DFT results

A (110)-oriented surface of Sn2PbSSe2 (I4/mmm) (5.9 Å thick layer) was studied in DFT (r2SCAN), where its calculated band gap equals 1.17 eV.
AlV4MgC2 (P-6m2) was studied in DFT-PBEsol, where its lowest optical phonon at the zone centre (negative if imaginary) equals 90.49 cm⁻¹.
A (110)-oriented surface of half-Heusler BiNiSc (10.9 Å thick layer) was studied in hybrid DFT (HSE06), where its calculated smallest direct gap equals 0.258 eV.
Within PET-OMat-S (machine-learned potential), Ti substituting for V (next to 8 V) in V7Co (Im-3m) (1 in 28) is found to have a substitution energy of 0.43 eV.
Within DFT-PBEsol, Ag2Mn2AsS6 (C2/m) (remark: not the ground state) is found to have a density of states within about 0.4 eV of the Fermi level of 0.531 states/eV per atom, a spin polarisation near the Fermi level of -55.79 % and a largest spin moment on one atom of 1.663 μB.
Within r2SCAN+SOC, a (110)-oriented surface of AgPt2Mo (P4/mmm) (5.9 Å thick layer) is found to have a surface energy of 2.18 J/m2.
Cs2PbBrI3 (Immm) was studied in DFT (r2SCAN), where its mean electron effective mass equals 0.22 m_e.
Within TM, AgCu6 (R-3) (remark: doubtful: it includes the strain energy of another functional's geometry) is found to have a formation energy of 0.06 eV/atom.
Within DFT-PBEsol, In3Pd6Ag3AuNi2 (Cm) is found to have a net magnetic moment of 0.11 μB/atom.
Within MS2, ordered Cd0.75Hg0.25Se0.75S0.25 (Amm2) is found to have a hole mass (harmonic mean over directions) of 0.148 m_e and an energy of mixing from Cd3HgS4 and Cd3HgSe4 in the Amm2 structure of 10.41 meV/atom.
Zn4LuY3P4O4 (Pm) was studied in hybrid DFT (HSE06), where its calculated band gap equals 1.96 eV.
Within hybrid DFT (HSE06), a (001)-oriented surface of Sn2Cu (Pnma) (5.9 Å thick layer) (remark: doubtful: it includes the strain energy of another functional's geometry) is found to have a surface energy of 0.37 J/m2.
A (001) film of Ir2Rh (about 11 Å thick, with Au for the outermost Rh) was studied in DFT-PBEsol, where its density of states within about 0.2 eV of the Fermi level equals 1.232 states/eV per atom.
KNaO (P3m1) was studied in B3PW91, where its calculated band gap equals 2.79 eV.
A neutral Pd antisite on the Al site in Al3PdHf2 (P6_3/mmc) (36-atom simulation cell, with respect to the elemental phases) was studied in vdW-DF2 (remark: doubtful: it includes the strain energy of another functional's geometry), where its formation energy equals -0.11 eV.
Within HSE06+D3(BJ), F substituting for O (next to 1 Mg and 3 Sn) in Mg3Sn2ZnO6 (Pm) (1 in 24) is found to have a calculated widest gap near the Fermi level of 1.698 eV and a calculated gap between filled and empty levels of 0.000 eV.
A neutral Ta-site vacancy in Nb2TaN3 (Imm2) (24-atom supercell) was studied in DFT (r2SCAN), where its mean outward shift of the defect site's first shell of neighbours equals 0.094 Å and its largest shift of a host atom equals 0.144 Å.
Within MACE-MPA-0 (machine-learned potential), a neutral Br vacancy in HfTiBr6 (P-31m) (24-atom cell, from the pure elements) (remark: doubtful: it includes the strain energy of another functional's geometry) is found to have a formation energy of 3.13 eV.
Within GW (G0W0@r2SCAN), Cl substituting for Br in YHBrI (P6_3mc) (on 1 of 8 sublattice sites) is found to have a calculated widest gap near the Fermi level of 4.875 eV and a calculated gap between filled and empty levels of 4.875 eV.
Within DFT (LDA), a slab cut parallel to the (111) plane of potassium hexachlorotechnetate(IV) (K2TcCl6) (thickness ≈ 11 Å, Cs substituted for the outermost K) is found to have a work function of 4.99 eV.
Within hybrid DFT (HSE06), a neutral Cu-site vacancy in a sheet of MoCu2Cl6 (36-atom supercell) is found to have a calculated widest gap near the Fermi level of 0.639 eV, a calculated gap between filled and empty levels of 0.424 eV, a net spin moment of the cell of 7 μB and a largest spin moment on one atom of 1.631 μB.
Within HSE03, a (11-20)-oriented surface of Ga2InBAs4 (R3m) (9.8 Å thick layer) is found to have a calculated band gap of 0.92 eV.
Within AM05, a slab cut parallel to the (110) plane of ZnAu2Mn (≈9-Å-thick layer) is found to have a density of states within about 0.2 eV of the Fermi level of 0.473 states/eV per atom, a spin polarisation near the Fermi level of -23.67 % and a largest spin moment on one atom of 4.128 μB.
Within hybrid DFT (HSE06), Y5Te (P4/mmm) is found to have a density of states within about 0.2 eV of the Fermi level of 1.291 states/eV per atom.
Within MACE-MPA-0 (machine-learned potential), TiVC (I-4m2) is found to have a lowest optical phonon at the zone centre (negative if imaginary) of 101.2 cm⁻¹.
Within mBEEF, Zr substituting for Ta in BiTa2K3O9 (P-3m1) (on 1 of 4 sublattice sites) (remark: doubtful: the moment doesn't fit the electron count, so bands are partly filled on this k-mesh) is found to have a net spin moment of the cell of 0.541 μB and a largest spin moment on one atom of 0.074 μB.
Within PET-OMat-S (machine-learned potential), Zn substituting for Fe in Pt3Fe (P4/mmm) (on 1 of 8 sublattice sites) is found to have a substitution energy of -0.64 eV.
Within HISS, a 2D sheet of SnMn2S6 (C2/m) (1 monolayer) is found to have a net magnetic moment of 0.67 μB/atom.
A (001)-oriented surface of Al3Mo5 (I4/mcm) (4.4 Å thick layer) was studied in DFT (r2SCAN), where its density of states within about 0.2 eV of the Fermi level equals 0.845 states/eV per atom.
A (10-10)-oriented surface of WNiP2 (P6_3/mmc) (14.4 Å thick layer) was studied in hybrid DFT (HSE06) (remark: doubtful: it includes the strain energy of another functional's geometry), where its surface energy equals 1.99 J/m2.
PdSi2 (Pnnm) was studied in DFT (r2SCAN), where its lattice constant a equals 5.762 Å, its lattice constant b equals 5.952 Å, its lattice constant c equals 2.769 Å, its density equals 5.684 g/cm³, its mean distance to the nearest neighbour equals 2.398 Å and its mean distance from Pd to its 8 nearest neighbours equals 2.546 Å.
Within OFR2, La5CoAu2 (Pbam) is found to have a density of states within about 0.4 eV of the Fermi level of 1.068 states/eV per atom.